First-principles data

According to r²SCAN, interstitial F at the coincidence interface of Al3Sc(111) with N-terminated wurtzite AlN(000-1) (one solute atom per 1.16 nm², matched at 4:13 surface cells, rotated by 13.9°, AlN strained by 3.2% and 3.2%) (remark: not checked against measurements; an idealized interface, with no sites tried inside the AlN; the conductor would break within itself first; the fracture surfaces are metastable) has a free-surface segregation energy from an interstitial site in bulk Al3Sc (negative if bound) (solute on the Al3Sc fracture surface) of -3.26 eV.